Formula, System, Method, Remark, Isotropic hyperfine interaction constant of the ¹⁷O nucleus [MHz], Smallest-magnitude ¹⁷O A-tensor principal component [MHz], Oxygen-17 principal hyperfine parameter A of intermediate magnitude [MHz], Largest-magnitude principal value of the ¹⁷O hyperfine tensor [MHz]
a-InGaZnO4 (cooling rate 270 K/ps), "O atom (neighbours Ga at 1.92 Å (which has 4 O), In at 2.19 Å (3 O), In at 2.34 Å (5 O), In at 2.40 Å (6 O); 2.75 Å from the defect) at an O vacancy holding one H (charge 0; as H on metal; the missing O was bonded to 2 In and 2 Zn; nearest metals Zn at 1.9 Å, In at 2.0 Å, In at 2.5 Å, Zn at 2.8 Å and In at 3.5 Å)", r²SCAN, not checked against measurements; a learned potential made the glass; this form is never the stable one in HSE06, -30.1, -19.6, -19.9, -50.8